First-principles data

When YNb₃O₆ (space group Immm) is calculated with DFT (r2SCAN), the largest site-resolved magnetic moment is 0.36 μ_B, the net magnetization is 0.00 T and the min(E_non-FM) − EFM is -2 meV per magnetic atom.
When Cs₃Co₂TaO₈ (space group P3̄m1) is calculated with r2SCAN+U, the largest site-resolved magnetic moment is 2.90 μ_B, the net magnetization is 0.00 T and the min(E_non-FM) − EFM is -41 meV per magnetic atom.